Simulation summary

| Formula | Case | Functional | Remark | Result |
|---|---|---|---|---|
| (111) face of germanium capped with hydrogen atoms | reaction SiH2Cl2(g) + H* → SiHCl2* + H2(g) (exchange with a surface group; the two bonds swap partners) at a surface Ge atom, 1.25 nm² slab cell | rev-vdW-DF2//r2SCAN+rVV10 | not checked against measurements | activation energy with respect to the adsorbed reactant 2.10 eV; TS energy vs. separated reactants 1.90 eV; reverse barrier from the adsorbed products 2.37 eV; energetic span of the reaction path, desorption included (largest rise from any state to a later one) 2.10 eV |
| a-Si3N4 surface at coverages of 4.3 nm⁻² for F and 4.3 nm⁻² for NH | reaction N-H* + HfCl4 → N-HfCl3* + HCl, lateral cell area: 1.16 nm² | r2SCAN+rVV10 | this method missed its lab check on barriers; its edge-sharing tetrahedra may be unusually reactive; one patch of a glass that a learned potential made; the slab has a lower form | energy barrier with respect to the adsorbed state 1.22 eV; apparent activation energy relative to the separated reactants 0.24 eV |
| amorphous SiO2 after drying, with exposed, strained Si and a free OH coverage of 1.4 per nm² | reaction SnCl4 → SnCl3* + Cl*, lateral cell area: 1.45 nm² | r2SCAN+rVV10 | this method missed its lab check on barriers; an unconfirmed saddle; one patch of a glass that a learned potential made; the slab has a lower form | energy barrier with respect to the adsorbed state 0.61 eV; apparent activation energy relative to the separated reactants -0.29 eV |
| clean Si(001)-(2×1) surface, εxx = εyy = +3.0% | reaction SiH3CH3(g) → SiH2CH3* + H* (dissociative adsorption) at the two atoms of one dimer (bare Si and bare Si), 2.51 nm² slab cell | r2SCAN+rVV10 | this method missed its lab check on barriers | activation energy with respect to the adsorbed reactant 0.24 eV; TS energy vs. separated reactants -0.38 eV; reverse barrier 2.02 eV; overall energy barrier (largest rise from any state to a later one) 0.24 eV |
| H-precovered 4H-SiC(000-1) surface with bilayer steps, bare only where the reaction needs open sites | reaction C3H8(g) → CH(CH3)2* + H* (dissociative adsorption; CH(CH3)2 goes to the Si atom and H to the C atom) at an atom of a step's edge and the lower terrace's nearest (bare Si and bare C), 2.62 nm² slab cell | RPBE//r2SCAN+rVV10 | r2SCAN+rVV10 missed its lab check on barriers | activation energy with respect to the adsorbed reactant 1.07 eV; TS energy vs. separated reactants 1.25 eV; reverse barrier 2.83 eV; overall energy barrier (largest rise from any state to a later one) 1.25 eV |
| amorphous Al2O3 with 7.2 F per nm² | ligand transfer F* + TiCl4 → Cl* + TiFCl3, which hands Cl to a top Al atom (originally bonded to 2 O and 2 F), 1.11 nm² cell | ωB97M-V//r2SCAN+rVV10 | r2SCAN+rVV10 missed its lab check on barriers; a higher saddle may lie on the way; a lower path may exist; much of the barrier may be the way back from a partly reacted state; one patch of a glass that a learned potential made; the surface is metastable, as it has a lower form | reaction barrier with respect to the adsorbed reactant 0.82 eV; ETS relative to the separated reactants -0.20 eV; reverse barrier from the adsorbed products 0.77 eV; effective barrier including desorption, defined as the largest rise from any state to a later state 0.98 eV |
| pristine rutile TiO2(110) | ligand transfer O* + SO2Cl2 → O-SO2Cl* + Cl*, which hands Cl to a top Ti atom (originally bonded to 5 O), lateral cell area of 1.15 nm² | ωB97M-V//r2SCAN+rVV10 | not checked against measurements; a higher saddle may lie on the way; sensitive to the slab's thickness; the barrier may be largely the molecule's release from another site | reaction barrier with respect to the adsorbed reactant 2.16 eV; ETS relative to the separated reactants 1.06 eV; reverse barrier 3.59 eV; overall barrier (largest rise from any state to a later one) 2.16 eV |
| H-terminated Si0.5Ge0.5(100)-(2×1) (one H per dimer atom) | reaction Si-H* + GeH4 → Si-GeH3* + H2, lateral cell area: 1.22 nm² | HSE06-D3(BJ)//r2SCAN+rVV10 | r2SCAN+rVV10 missed its lab check on barriers; one random arrangement of the alloy; other bonds change too | energy barrier with respect to the adsorbed state 2.27 eV; apparent activation energy relative to the separated reactants 1.95 eV |
| fluorinated monoclinic HfO2(-111), with 18.3 F per nm² | ligand transfer F* + B(CH3)3 → CH3* + BF(CH3)2, which hands CH3 to a top Hf atom (originally bonded to 5 F and 3 O), 1.31 nm² cell | r2SCAN+rVV10 | this method missed its lab check on barriers; the starting site has a lower form; the surface is metastable, as it has a lower form | reaction barrier with respect to the adsorbed reactant 1.29 eV; ETS relative to the separated reactants 0.89 eV; reverse barrier from the adsorbed products 0.27 eV; effective barrier including desorption, defined as the largest rise from any state to a later state 1.29 eV |
| bare Mo(110) | reaction Al(iBu)3 → C12H26Al* + H* (by C-H scission; Al(iBu)3 = triisobutylaluminium), 1.54 nm² cell | r2SCAN+rVV10 | this method missed its lab check on barriers; a lower path may exist | energy barrier with respect to the adsorbed state 0.48 eV; apparent activation energy relative to the separated reactants -2.56 eV |
| otherwise bare GaAs(110) | reaction H* + H* → H2(g) (recombinative desorption) at two top atoms that surface each other across a trough (Ga-H and As-H), 1.35 nm² slab cell | HSE06-D3(BJ)//r2SCAN+rVV10 | r2SCAN+rVV10 missed its lab check on barriers | activation energy 0.73 eV; reverse barrier from the adsorbed products 1.02 eV |
| (0001) surface of ruthenium carrying 1.0 F per nm² on the terrace | etch step *RuOF2 + *F → RuOF3(g) (the Ru is an adatom, and takes F from the terrace), lateral cell area of 1.01 nm² | rev-vdW-DF2//r2SCAN+rVV10 | not checked against measurements; a structure isn't fully relaxed; its electronic state is in doubt | activation energy 0.57 eV; reverse activation barrier relative to an intermediate 0.15 eV |
| hydroxylated monoclinic ZrO2(-111), with 4.5 bridging OH per nm² | reaction O-H* + SiMe3(NMe2) → O-SiMe3* + HNMe2 (first ligand exchange), 1.33 nm² cell | rev-vdW-DF2//r2SCAN+rVV10 | r2SCAN+rVV10 missed its lab check on barriers | activation energy with respect to the adsorbed reactant 0.57 eV; TS energy vs. separated reactants -0.21 eV; reverse barrier from the adsorbed products 1.06 eV; energetic span of the reaction path, desorption included (largest rise from any state to a later one) 0.63 eV |
| unpassivated GaN(10-10) surface | reaction HfCl4 → HfCl3* + Cl* (dissociative adsorption), 0.99 nm² slab cell | r2SCAN+rVV10 | this method missed its lab check on barriers | activation energy with respect to the adsorbed reactant 0.31 eV; TS energy vs. separated reactants -3.65 eV; reverse barrier 0.02 eV |
| hydroxylated rutile SnO2(110) (4.7 terminal OH nm⁻², 4.7 bridging OH nm⁻²) | reaction O-H* + GaEt3 → O-GaEt2* + C2H6 (first ligand exchange), 1.29 nm² slab cell | r2SCAN+rVV10 | this method missed its lab check on barriers; other bonds change too; sensitive to the slab's thickness | activation energy with respect to the adsorbed reactant 0.43 eV; TS energy vs. separated reactants -0.61 eV; reverse barrier from the adsorbed products 1.83 eV; energetic span of the reaction path, desorption included (largest rise from any state to a later one) 0.43 eV |
| amorphous phase of Hf2Si2O5N2 | reaction Si-N + NH3 → Si-NH2 + H-N of one molecule with one Si-N bond, one bond picked for low TS energy, r = 1.78 Å, attacked Si coordination: 2 O + 2 N, leaving N coordination: 1 Si + 3 Hf (98°, 112°, 136° to the bond) | PBE0-D3(BJ) on r2SCAN+rVV10 geometries | barely checked against measurements; a learned potential made the glass; other bonds change too; probably about 0.2 eV too low, to judge by coupled cluster on molecules; the search is unsure in glasses with a metal; the highest of 2 saddles; includes the molecule's move from another atom, where it may react more easily; a higher saddle may lie on the way | activation energy Ea from the lowest-energy pre-reaction state at the bond 0.28 eV |
| bare TiN(100) | reaction MoOCl4 → MoOCl3* + Cl* at a full inhibitor layer of butylphosphonic acid (bound by BuPO3H2 → PC4H10O3* + ½ H2; 5.6 per nm²), 1.78 nm² cell | optB88-vdW//r2SCAN+rVV10 | not checked against measurements; a surface atom is drawn up, over an unknown barrier; from a constrained structure, not a true saddle; its electronic state is in doubt; the adsorbed precursor is ionized, so this holds only at about one per cell | energy barrier with respect to the adsorbed state 6.21 eV |
| H-covered Si(001)-2×1, strained by +1.5% in its plane | reaction Sn (second layer) + Si (top layer) → Sn (top layer) + Si (second layer) (direct exchange between the top two layers; the two bonded atoms swap places directly, with no adatom or vacancy to help), 2.44 nm² cell | RPBE//r2SCAN+rVV10 | not checked against measurements | activation energy 2.47 eV; reverse barrier 2.42 eV |
| clean (110) surface of tungsten | reaction MeSO3H → CH3O3S* + H* (by C-H scission; MeSO3H = methanesulfonic acid), lateral cell area: 1.13 nm² | RPBE//r2SCAN+rVV10 | r2SCAN+rVV10 missed its lab check on barriers; a lower path may exist; a lower, reacted state exists | energy barrier with respect to the adsorbed state 0.84 eV |
| B- and P-doped silica glass with B:P:Si = 3:2:14 (simulated as Si28B6P4O75) | reaction P=O + H2O → P(OH)-OH of one molecule with one P=O bond, at one 1.46 Å bond picked for a low product, with the attacked P bonded to 4 O, and the double bond's O to 1 P | rev-vdW-DF2 on r2SCAN+rVV10 geometries | barely checked against measurements; the glass is a bond-switching model; other bonds change too; probably about 0.2 eV too low, to judge by coupled cluster on molecules; includes the molecule's move from another atom, where it may react more easily | activation energy Ea from the lowest-energy pre-reaction state at the bond 2.41 eV |
| clean Si0.75Ge0.25(001)-(2×1) at the in-plane lattice constant of Si (−1.0% strain) | reaction SiH4(g) → SiH3* + H* (dissociative adsorption) at the two atoms of one dimer (bare Si and bare Si), 2.36 nm² slab cell | r2SCAN+rVV10 | this method missed its lab check on barriers; one random arrangement of the alloy | activation energy with respect to the adsorbed reactant 0.34 eV; TS energy vs. separated reactants -0.12 eV; reverse barrier 2.09 eV |
| (111) surface of platinum carrying 0.9 Cl per nm² on the terrace | etch step *PtCl2 + *Cl → PtCl3(g) (the Pt is an adatom, and takes Cl from the terrace), lateral cell area of 1.07 nm² | RPBE//r2SCAN+rVV10 | not checked against measurements; a higher saddle may lie on the way; its electronic state is in doubt | activation energy 0.40 eV; reverse barrier from the adsorbed products 0.80 eV |
| Al(111) with 0.9 H per nm² on its terrace | etch step *AlH + *H → AlH2(g) (the Al is an adatom, and takes H from the terrace), 1.10 nm² cell | rev-vdW-DF2//r2SCAN+rVV10 | not checked against measurements; the saddle may be that of another motion | activation energy from the initial state 0.10 eV; reverse barrier from the adsorbed products 0.53 eV |